First-principles data

crystal, symmetry, system, method, remark, result
rhombohedral Hg₃Zn₄Te₇, R3m, (0001)-plane biaxial strain: -4.5%, MACE-MPA-0 (machine-learned potential), -, strain energy 35.78 meV atom⁻¹; mean in-plane normal stress in the tension-positive convention -4.058 GPa
trigonal SnGe₄Si₇, P3m1, (0001)-plane biaxial strain: +3%, GFN1-xTB (tight binding), -, strain energy 18.76 meV atom⁻¹; mean in-plane normal stress in the tension-positive convention 4.011 GPa
Ti2SnPtS8, P3m1, -2.4% biaxial strain in the (0001) plane, GFN1-xTB (tight binding), doubtful: it relaxed to a cell whose proportions differ from the given one's by over 8%, strain energy 7.556 meV atom⁻¹; mean in-plane normal stress in the tension-positive convention -3.061 GPa
β-lead dioxide, -, (110)-plane biaxial strain: -0.5%, r2SCAN, -, strain energy 1.028 meV atom⁻¹; mean in-plane normal stress in the tension-positive convention -1.959 GPa
rhombohedral Cs₂Rb₂KCuSb₂, R-3m, "+2% biaxial strain in (10-10), no Poisson relaxation", PBEsol, -, strain energy 3.336 meV atom⁻¹; mean in-plane normal stress in the tension-positive convention 0.683 GPa
tetragonal ordered Ta₀.₆₂₅Nb₀.₃₇₅, P4/mmm, "+1.5% biaxial strain in (001), no Poisson relaxation", SevenNet-l3i5 (machine-learned potential), -, strain energy 10.02 meV atom⁻¹; mean in-plane normal stress in the tension-positive convention 5.636 GPa
beta-silicon nitride, -, "ε_[0001] = -1.6%, uniaxial", PET-OMat-S (machine-learned potential), -, "strain energy 4.064 meV atom⁻¹; uniaxial stress (+ tensile, − compressive) -7.798 GPa"
tetragonal Tl₂VSCl₅, I4mm, (001)-plane biaxial strain: +1%, PET-OMat-S (machine-learned potential), -, strain energy 0.279 meV atom⁻¹; mean in-plane normal stress in the tension-positive convention 0.162 GPa
monoclinic Sr₂SnH₈, C2/m, (001)-plane biaxial strain: -1%, r2SCAN, -, strain energy 0.785 meV atom⁻¹; mean in-plane normal stress in the tension-positive convention -0.674 GPa
Sn2Sb2Te3S2, Cm, -4.5% biaxial strain in the (100) plane, r2SCAN, -, strain energy 33.95 meV atom⁻¹; mean in-plane normal stress in the tension-positive convention -4.427 GPa
Ag6SnSO8, I41/amd, +2% biaxial strain in the (110) plane, GAM, -, strain energy 1.658 meV atom⁻¹; mean in-plane normal stress in the tension-positive convention 0.947 GPa
trigonal silicon carbide (SiC), P3m1, (11-20)-plane biaxial strain: -2%, MACE-MPA-0 (machine-learned potential), -, strain energy 14.29 meV atom⁻¹; mean in-plane normal stress in the tension-positive convention -11.21 GPa
rhombohedral Fe₄CoIn₂, R-3m, "ε_[0001] = +1.5%, uniaxial", PET-OMat-S (machine-learned potential), -, "strain energy 1.650 meV atom⁻¹; uniaxial stress (+ tensile, − compressive) 2.435 GPa"
tetragonal MnGaGe, P4/nmm, (001)-plane biaxial strain: +3.6%, WC, -, strain energy 28.41 meV atom⁻¹; mean in-plane normal stress in the tension-positive convention 7.661 GPa
orthorhombic Ta₃VCo₂, Fmm2, "ε_[001] = +0.5%, uniaxial", MACE-MPA-0 (machine-learned potential), -, "strain energy 0.234 meV atom⁻¹; uniaxial stress (+ tensile, − compressive) 0.995 GPa"
Nb2SeS, Cm, +2% biaxial strain in the (001) plane, PET-MAD-S 1.6 (machine-learned potential), -, strain energy 9.008 meV atom⁻¹; mean in-plane normal stress in the tension-positive convention 4.258 GPa
monoclinic niobium diphosphide (NbP₂), C2/m, (001)-plane biaxial strain: +3%, PBEsol, -, strain energy 24.82 meV atom⁻¹; mean in-plane normal stress in the tension-positive convention 8.124 GPa
HfTiAu8Zn6, Cmmm, +2.4% uniaxial strain along [100], MACE-MPA-0 (machine-learned potential), -, "strain energy 0.739 meV atom⁻¹; uniaxial stress (+ tensile, − compressive) 0.593 GPa"
rhombohedral In₂CoNiSn₂, R3m, (11-20)-plane biaxial strain: +1.6%, PET-MAD-S 1.6 (machine-learned potential), -, strain energy 4.761 meV atom⁻¹; mean in-plane normal stress in the tension-positive convention 2.413 GPa
orthorhombic ordered Hf₀.₅Zr₀.₅Se₅, Amm2, (001)-plane biaxial strain: -3.6%, PET-OMat-S+D3(BJ) (machine-learned potential), -, strain energy 23.21 meV atom⁻¹; mean in-plane normal stress in the tension-positive convention -4.321 GPa
orthorhombic Pb₄Sn₃S₇, Imm2, "ε_[100] = -4.5%, uniaxial", HSE06, -, "strain energy 13.14 meV atom⁻¹; uniaxial stress (+ tensile, − compressive) -3.418 GPa"
trigonal B₂PAs, P3m1, (0001)-plane biaxial strain: +2.4%, SCAN, -, strain energy 19.07 meV atom⁻¹; mean in-plane normal stress in the tension-positive convention 9.600 GPa
pyrite-type SiN₂, -, (001)-plane biaxial strain: -2.4%, r2SCAN, -, strain energy 25.16 meV atom⁻¹; mean in-plane normal stress in the tension-positive convention -23.71 GPa
tetragonal Ba₂AgSbO₆, I4/m, "uniaxially strained by +2.4% along [001], zero transverse strain", r2SCAN, -, "strain energy 3.051 meV atom⁻¹; uniaxial stress (+ tensile, − compressive) 2.731 GPa"